Calculations on the reaction BuNH2 → C4H10N* + H* (by C-H scission; BuNH2 = butylamine) on clean Ru(0001) (supercell area of 1.01 nm²) with r²SCAN+rVV10 yield a net Bader charge of the reacting Ru atom at the TS of 0.08 e, a net Bader charge of the reacting C atom at the TS of -0.14 e and a net Bader charge of the reacting H atom at the TS of -0.06 e.